* H/Si(100)-(2×1) (1 H per dimer atom) vs a-SiO2 (OH density 4.1 nm⁻²), initial uptake of SiH2I2 with no inhibitor, p_precursor = 10 Pa: transition-state theory on ωB97M-V//r2SCAN+rVV10 (no better than guessing on published processes) (remark: r2SCAN+rVV10 missed its lab check on sticking probabilities; first steps on ideal surfaces, not a film's selectivity; one patch of a glass that a learned potential made; the limits are for a further step that takes 1 s or no time; the slab has a lower form; this approach missed its lab check on selectivity; uptake on H-terminated Si is rough) lower bound for the base-10 logarithm of the ratio of uptake rates on H-passivated Si versus SiO2 at 250 °C -8.4, lower bound for the base-10 logarithm of the ratio of uptake rates on H-passivated Si versus SiO2 at 400 °C -6.3, lower bound for the base-10 logarithm of the ratio of uptake rates on H-passivated Si versus SiO2 at 550 °C -4.9, log₁₀ of the H-terminated Si to SiO2 uptake-rate ratio at 250 °C (upper limit) -6.9, log₁₀ of the H-terminated Si to SiO2 uptake-rate ratio at 400 °C (upper limit) -5.1, log₁₀ of the H-terminated Si to SiO2 uptake-rate ratio at 550 °C (upper limit) -3.9